First-principles data

Calculations on Co3 Ir2 Nb3 in Pmmm, no. 47 with r2SCAN yield a density of states at the Fermi level of 0.67 per eV per atom. With r2SCAN, we obtain for Ti9S2 in I41/amd a density of states at the Fermi level of 0.78 per eV per atom.